DFT results

KNbO3 in its perovskite form ((110) film at +2% biaxial strain, space group P1) was studied in PBEsol (remark: not checked against measurements; functionals give different space groups; one mode may be slightly unstable), where its softest optical mode frequency at Γ (20 atoms per cell, LO-TO splitting not included) equals 112 1/cm and its ω_max(Γ) (optical modes, 20-atom cell, no LO-TO splitting) equals 868 1/cm.

Within PBEsol, a perovskite-type SrTiO3/SrZrO3 superlattice with (001) interfaces (2 and 2 cation planes in turn, stress-free, space group Pmc21) (remark: not checked against measurements) is found to have a softest optical mode frequency at Γ (80 atoms per cell, LO-TO splitting not included) of 66 1/cm and an ω_max(Γ) (optical modes, 80-atom cell, no LO-TO splitting) of 800 1/cm.

Within PBEsol, a cell of 16 SrO formula units in the NaCl structure with 1 Ba substituting for Sr (stress-free, space group Im-3m) (remark: not checked against measurements) is found to have a softest optical mode frequency at Γ (32 atoms per cell, LO-TO splitting not included) of 91 1/cm and an ω_max(Γ) (optical modes, 32-atom cell, no LO-TO splitting) of 431 1/cm.

Within PBEsol, the anatase polymorph of TiO2 doped substitutionally with 1 La (for Ti) and interstitially with 1 Li per 16 formula units (lowest arrangement found, stress-free, space group P1) (remark: not checked against measurements) is found to have a softest optical mode frequency at Γ (49 atoms per cell, LO-TO splitting not included) of 59 1/cm and an ω_max(Γ) (optical modes, 49-atom cell, no LO-TO splitting) of 900 1/cm.